At the HISS level, Mo replacing Al near the interface of an amorphous Al$_2$O$_3$ layer on amorphous InGaZnO$_4$ (0.6 Å into the amorphous Al2O3 from interface 2, at a site bonded to 4 O, Fermi level at the VBM of amorphous InGaZnO4, against bcc Mo and fcc Al) (remark: one site in one model; not converged with the cell's size; a hybrid's energy for a metal is a doubtful reference; not checked against measurements) shows a formation energy (charge +1) of 1.33 eV.
According to r2SCAN+rVV10//rev-vdW-DF2, CH adsorbed on the Si-terminated NbSi$_2$(10$\bar{1}$2) surface pre-covered by 3.9 Cl nm⁻² (in-plane cell area 1.53 nm²) (remark: the same calculation in rev-vdW-DF2 missed its lab check on clean surfaces) has a formation energy (against CH4(g) and H2(g)) of 0.56 eV and a change in adsorption energy from the clean surface (positive if weaker) of -0.23 eV.
At the HSE06 hybrid DFT level, H_i point defect near the interface of a-HfO$_2$ on a-In$_2$O$_3$ (depth 2.1 Å from interface 1 into amorphous HfO$_2$, bonded to 1 O (charge +1), to 2 Hf + 1 In (charge -1), E$_F$ at VBM(a-In$_2$O$_3$), relative to gas-phase H$_2$ molecules) (remark: one site in one model; not converged with the cell's size; its depth differs with its charge; not checked against measurements) shows a formation energy (charge -1) of 3.94 eV.
According to r2SCAN+rVV10//rev-vdW-DF2, Si-terminated Mo$_3$Si(110) with 17.7 Si per nm² preadsorbed plus adsorbed atomic O (in-plane cell area 1.35 nm²) (remark: the same calculation in rev-vdW-DF2 missed its lab check on clean surfaces; the search may have missed a lower arrangement of the layer) has a formation energy (against H2O(g) and H2(g)) of -1.65 eV and a change in adsorption energy from the clean surface (positive if weaker) of -1.05 eV.
According to r2SCAN meta-GGA, an interface-adjacent H interstitial in the HfO$_2$/GaN(0001) heterostructure (1.3 Angstrom into the amorphous HfO$_2$ layer from interface 1, the Ga-face (0001) GaN/HfO$_2$ interface, +1 state bonded to 1 O, -1 state bonded to 2 Hf, Fermi level at the top of the GaN valence band, against H$_2$ molecules) (remark: one site in one model; includes a wider rearrangement of the stack; not converged with the cell's size; not checked against measurements) has a formation energy (charge -1) of 2.70 eV.
According to HSE06 hybrid DFT, a near-interfacial O vacancy in the am-Al$_2$O$_3$/ZnO(11$\bar{2}$0) heterostructure (2.3 Å into the ZnO from interface 1, at a site bonded to 4 Zn, Fermi level at the VBM of ZnO, against O2 molecules) (remark: one site in one model; not checked against measurements) has a formation energy (charge +2) of -0.45 eV, a formation energy (charge +1) of 2.05 eV and a formation energy (charge 0) of 4.01 eV.
At the HSE06 hybrid DFT level, an Al vacancy near the interface of SiO2 on the polar faces of Al0.25Ga0.75N (3.9 Å into the Al0.25Ga0.75N from interface 2, the N face, (000-1), of Al0.25Ga0.75N against SiO2, at a site bonded to 4 N, Fermi level at the VBM of Al0.25Ga0.75N, against fcc Al) (remark: one site in one model; the defect moves or rebonds away from this site; not converged with the cell's size; a hybrid's energy for a metal is a doubtful reference; not checked against measurements) shows a formation energy (charge +4) of 6.39 eV, a formation energy (charge +3) of 6.41 eV and a formation energy (charge +2) of 7.63 eV.
According to optB88-vdW//rev-vdW-DF2, SiH2Cl adsorbed on Si-terminated CoSi2(111) precovered with 5.4 Co per nm² (1.12 nm² cell) (remark: the same calculation in rev-vdW-DF2 missed its lab check on clean surfaces) has a formation energy (against SiH4(g), HCl(g) and H2(g)) of -2.98 eV and a change in adsorption energy from the clean surface (positive if weaker) of -1.26 eV.
According to rev-vdW-DF2, SiBr$_3$ on the Mo/Si-terminated (110) surface of tetragonal MoSi$_2$ (remark: this method missed its lab check) has a formation energy (against HBr(g), SiH4(g) and H2(g)) of -4.49 eV.
According to HSE06 hybrid DFT, amorphous indium tantalum oxide (In:Ta = 5:1 in atomic ratio) with interstitial hydrogen (mean across 3 OH sites, each with 1 In and 1 Ta next to its O, Fermi level at the bottom of the conduction band, with respect to ½H$_2$) (remark: a learned potential made the glass; not checked against measurements; single trapped electrons weren't searched, and may be lower in hybrids) has a formation energy (charge +1) of -0.68 eV.
At the HISS level, O_i point defect near the interface of a-HfO$_2$ on a-In$_3$GaZn$_2$O$_8$ (5.9 Å into amorphous HfO$_2$ from interface 1, bonded to 2 Hf + 1 O at charge +2 and to 3 Hf at charge -2, E$_F$ at the VBM of amorphous In$_3$GaZn$_2$O$_8$, relative to O$_2$ molecules) (remark: one site in one model; includes a wider rearrangement of the stack; the defect moves or rebonds away from this site; not converged with the cell's size; its depth differs with its charge; not checked against measurements) shows a formation energy (charge -2) of 4.50 eV.
According to optB88-vdW//rev-vdW-DF2, Cu(CH3N(CH3)CH2C(CH3)O)(dmap) adsorbed on Al/Cu-terminated θ-CuAl2(101) (dmap: 1-dimethylamino-2-propoxide) (remark: the same calculation in rev-vdW-DF2 missed its lab check; a bond is so stretched that an adsorbate may be little more than its pieces) has a formation energy (against Cu(s), CH4(g), H2O(g), NH3(g) and H2(g)) of 6.82 eV.
According to r2SCAN+rVV10//rev-vdW-DF2, SiH$_3$ adsorbed on the Mo(110) surface precovered with 6.2 × 10^14 I atoms/cm² (in-plane cell area 1.12 nm²) (remark: the same calculation in rev-vdW-DF2 missed its lab check on clean surfaces; an adsorbed state may be short-lived) has a formation energy (against SiH4(g) and H2(g)) of -0.86 eV and a change in adsorption energy from the clean surface (positive if weaker) of 1.50 eV.
According to HSE06 hybrid DFT, a-ZrO$_2$/a-Al$_2$O$_3$ interface with a nearby oxygen vacancy (0.0 Å from interface 1 in a-Al$_2$O$_3$, coordinated by 2 Al and 1 Zr, E$_F$ at the a-ZrO$_2$ VBM, chemical potential referenced to O$_2$ molecules) (remark: one site in one model; not checked against measurements) has a formation energy (charge 0) of 6.23 eV.
According to r2SCAN+rVV10//rev-vdW-DF2, W(CO)$_3$(ads) on W(110) (remark: the same calculation in rev-vdW-DF2 missed its lab check) has a formation energy (against W(s), CH4(g), H2O(g) and H2(g)) of 2.93 eV.
According to r2SCAN meta-GGA, a Si vacancy near the interface of HfSiO4 on Si(001) (4.6 Å into the Si from interface 1, the upper (001) face of Si against HfSiO4, at a site bonded to 4 Si, Fermi level at the VBM of Si, against Si) (remark: one site in one model; a nearby site is lower; a lower state of another sort isn't counted; not converged with the cell's size; not checked against measurements) has a formation energy (charge +1) of 3.22 eV and a formation energy (charge -1) of 3.68 eV.
According to RPBE//rev-vdW-DF2, boron adatom on boron-precovered ruthenium (0001) (23.6 × 10¹⁴ preadsorbed atoms/cm²) (in-plane cell area 1.02 nm²) (remark: the same calculation in rev-vdW-DF2 missed its lab check on clean surfaces; the surface itself rearranges; the layer has a lower arrangement that the search missed; the search may have missed a lower arrangement of the layer) has a formation energy (against BH3(g) and H2(g)) of -0.68 eV and a change in adsorption energy from the clean surface (positive if weaker) of 0.20 eV.
According to r2SCAN meta-GGA, an O vacancy in the interfacial region between Al$_2$O$_3$ and the In-terminated InAs(001) substrate (0.2 Å into the InAs from interface 2, the lower cation-terminated (001) face of InAs against Al2O3, at a site bonded to 1 Al + 2 In, Fermi level at the VBM of InAs, against O2 molecules) (remark: one site in one model; includes a wider rearrangement of the stack; not converged with the cell's size; an unsure charge correction; not checked against measurements) has a formation energy (charge +2) of 1.63 eV.
At the rev-vdW-DF2 level, CF$_3$C(O)CC(CF$_3$)O(ads) on Ir(100) (remark: this method missed its lab check) shows a formation energy (against H2O(g), CH4(g), HF(g) and H2(g)) of 8.30 eV.
According to RPBE//rev-vdW-DF2, SiCH3 adsorbed on Si-terminated IrSi(011) (axes b < a < c) precovered with 12.7 Si per nm² (1.57 nm² cell) (remark: the same calculation in rev-vdW-DF2 missed its lab check on clean surfaces; the surface itself rearranges) has a formation energy (against CH4(g), SiH4(g) and H2(g)) of 0.20 eV and a change in adsorption energy from the clean surface (positive if weaker) of 0.64 eV.
According to r2SCAN+rVV10//rev-vdW-DF2, adsorbed SiH$_3$SiH$_2$SiH$_2$ on tetragonal WSi$_2$(112) (Si termination, 12.9 O/nm² preadsorbed) (in-plane cell area 1.24 nm²) (remark: the same calculation in rev-vdW-DF2 missed its lab check on clean surfaces; the surface itself rearranges; may include a further rebuilding of the surface) has a formation energy (against SiH4(g) and H2(g)) of -0.44 eV and a change in adsorption energy from the clean surface (positive if weaker) of 0.67 eV.
At the r2SCAN meta-GGA level, O_i point defect near the interface of a-Al$_2$O$_3$ on a-SiO$_2$ (a-Al$_2$O$_3$, 2.7 Å from interface 1, neighbours 1 Al + 1 Si at q = 0, 3 Al at q = -2, E$_F$ = VBM of a-Al$_2$O$_3$, μ from the O$_2$ molecule) (remark: one site in one model; its depth differs with its charge; not checked against measurements) shows a formation energy (charge -1) of 2.13 eV.
According to r2SCAN meta-GGA, O_i near the amorphous SiO$_2$/amorphous InGaZnO$_4$ interface, model 2 (1.1 Å into amorphous SiO$_2$ from interface 2, bonded to 1 In + 1 O at charge +1 and to 3 In at charge -2, E$_F$ at the VBM of amorphous InGaZnO$_4$, relative to O$_2$ molecules) (remark: one site in one model; the defect moves or rebonds away from this site; not checked against measurements) has a formation energy (charge 0) of 1.26 eV.
At the RPBE//rev-vdW-DF2 level, Hf(HCl)Cp(NH)Cl adsorbed on Hf/N-terminated HfN(100) (remark: the same calculation in rev-vdW-DF2 missed its lab check; some starts fell apart, so it may be short-lived) shows a formation energy (against Hf(s), CH4(g), HCl(g), NH3(g) and H2(g)) of 3.45 eV.